Calculated properties

optB88-vdW//rev-vdW-DF2 run on atomic B adsorbed on Al-terminated θ-CuAl2(001) (remark: the same calculation in rev-vdW-DF2 missed its lab check) finished: formation energy (against BH3(g) and H2(g)) = -0.33 eV
rev-vdW-DF2 run on Al(N(CH3)2)Cp adsorbed on Al/Ni-terminated NiAl(110) (remark: this method missed its lab check) finished: formation energy (against Al(s), CH4(g), NH3(g) and H2(g)) = 5.45 eV